Simulation summary

Formula & Space group & System & Method & Result \\
\hline
ordered ZnS$_{0.6}$Se$_{0.2}$Te$_{0.2}$ & R3m, #160 & +3% equibiaxial strain in (10$\bar{1}$0) & DFT (LDA) & cell volume per atom 21.7 Å³ per atom \\
Te$_{2}$As$_{2}$S & R$\bar{3}$m, #166 & pressurized to 1 GPa & GW (G0W0@HSE06) & calculated smallest valence-to-conduction band gap at the same k-point 0.796 eV \\